Calculated properties

[DFT-r2SCAN] Li3H2F (space group P-3m1): density = 1.44 g/cm³, energy above competing phases = 11 meV/atom, cohesive energy = 3.07 eV/atom
[vdW-DF-cx] CsScI3 (space group P63/mmc): density = 4.81 g/cm³, energy above competing phases = -16 meV/atom, states at Fermi level = 0.52 per eV per atom
[DFT-PBE] YInS2 (space group R-3m): density = 4.28 g/cm³, energy above competing phases = 27 meV/atom, cohesive energy = 4.59 eV/atom
[DFT-r2SCAN] Hg4Zn2N (space group P-3m1): density = 11.84 g/cm³, energy above competing phases = 89 meV/atom, cohesive energy = 1.29 eV/atom, states at Fermi level = 0.20 per eV per atom
[DFT-r2SCAN] antiperovskite Sc3InC (space group Pm-3m): density = 4.64 g/cm³, energy above competing phases = -177 meV/atom, cohesive energy = 5.23 eV/atom, states at Fermi level = 0.07 per eV per atom
[DFT-r2SCAN] KAlSiS4 (space group I-4): density = 2.12 g/cm³, cohesive energy = 4.16 eV/atom
[DFT-PBEsol] SrRh4Zn6 (space group P-6m2): density = 8.39 g/cm³, states at Fermi level = 0.43 per eV per atom
[DFT-PBEsol] ScIr2In (space group P4/mmm): density = 13.83 g/cm³, states at Fermi level = 0.34 per eV per atom
[DFT-r2SCAN] Li2GeWO6 (space group C2): density = 5.76 g/cm³, cohesive energy = 5.31 eV/atom
[DFT-r2SCAN] K7Se (space group P4/nmm), non-spin-polarized: density = 1.18 g/cm³, cohesive energy = 1.49 eV/atom, states at Fermi level = 0.521 per eV per atom
[DFT-r2SCAN] CsCd4As3 (space group P4/mmm): density = 5.96 g/cm³, energy above competing phases = -14 meV/atom, cohesive energy = 2.06 eV/atom
[DFT-r2SCAN] CsGaO2 (space group P-62c): density = 4.39 g/cm³, cohesive energy = 4.29 eV/atom
[DFT-r2SCAN] Nb2BN (space group Cmcm): density = 7.92 g/cm³, energy above competing phases = 29 meV/atom, cohesive energy = 7.00 eV/atom, states at Fermi level = 0.25 per eV per atom; vs expt.: density 7.85 g/cm³ (orthorhombic, powder, X-ray density, nitrogen-deficient Nb2BN(1-x), X-ray diffraction)
[r2SCAN+D4] Ga2Se5 (space group P21): density = 4.46 g/cm³, energy above competing phases = 45 meV/atom
[DFT-r2SCAN] sodium hexafluorobismuthate (space group R-3): density = 4.59 g/cm³, energy above competing phases = -79 meV/atom, cohesive energy = 3.42 eV/atom
[DFT-r2SCAN] Zr2TcAl (space group P4/mmm): density = 6.89 g/cm³, energy above competing phases = -2 meV/atom, cohesive energy = 5.82 eV/atom, states at Fermi level = 0.30 per eV per atom
[DFT-r2SCAN] TlIn(BO3)2 (space group R-3): density = 6.59 g/cm³, energy above competing phases = -1 meV/atom, cohesive energy = 5.39 eV/atom
[DFT-PBEsol] Ni6Be5Si4 (space group P-3m1): density = 5.28 g/cm³, states at Fermi level = 0.25 per eV per atom
[DFT-r2SCAN] CaPa2N4 (space group Fd-3m): density = 7.55 g/cm³, energy above competing phases = 55 meV/atom, cohesive energy = 6.62 eV/atom
[r2SCAN+rVV10] NaAsS2 (space group Pm): density = 3.06 g/cm³, energy above competing phases = 33 meV/atom, cohesive energy = 3.27 eV/atom; vs expt.: NaAsS2 (monoclinic, P21/c): density 2.86 g/cm³ (directly measured density)
[r2SCAN+rVV10] rocksalt stannous telluride: density = 6.45 g/cm³, energy above competing phases = -55 meV/atom, cohesive energy = 3.27 eV/atom, states at Fermi level = 0.00 per eV per atom; vs expt.: density 6.48 g/cm³, cohesive energy 568 kJ/mol (heats of formation)
[DFT-r2SCAN] ordered Ga0.2Al0.8 (space group R-3m): density = 3.64 g/cm³, cohesive energy = 3.41 eV/atom, states at Fermi level = 0.386 per eV per atom
[DFT-r2SCAN] Ca2TiO4 (space group P42/ncm): density = 3.68 g/cm³, energy above competing phases = 25 meV/atom, cohesive energy = 6.25 eV/atom
[r2SCAN+rVV10] BaLaSb (space group I4/mmm): density = 5.81 g/cm³, energy above competing phases = 24 meV/atom, cohesive energy = 4.17 eV/atom, states at Fermi level = 0.93 per eV per atom
[DFT-r2SCAN] HfBe (space group Cmcm): density = 10.04 g/cm³, energy above competing phases = 45 meV/atom, cohesive energy = 5.19 eV/atom, states at Fermi level = 0.84 per eV per atom
[optB88-vdW] ordered GeBr0.5Cl1.5 (space group P21): density = 3.39 g/cm³
[DFT-PBE] TiW2Al8 (space group C2/m): density = 6.18 g/cm³, energy above competing phases = 25 meV/atom, cohesive energy = 4.72 eV/atom, states at Fermi level = 0.62 per eV per atom
[DFT-r2SCAN] LuZn2Al2 (space group I4/mmm): density = 6.81 g/cm³, energy above competing phases = -13 meV/atom, cohesive energy = 3.28 eV/atom, states at Fermi level = 0.21 per eV per atom
[DFT-PBEsol] ZrTa (space group P4/nmm): density = 11.37 g/cm³, states at Fermi level = 1.33 per eV per atom
[r2SCAN+U] BeCo2O4 (space group Fd-3m): density = 5.60 g/cm³, energy above competing phases = 14 meV/atom
[DFT-r2SCAN] BaMgAs2O7 (space group P-1): density = 4.76 g/cm³, energy above competing phases = 6 meV/atom, cohesive energy = 4.84 eV/atom
[DFT-PBE] Cu5In6 (space group P4/mmm): density = 8.02 g/cm³, energy above competing phases = 114 meV/atom, cohesive energy = 2.76 eV/atom, states at Fermi level = 0.35 per eV per atom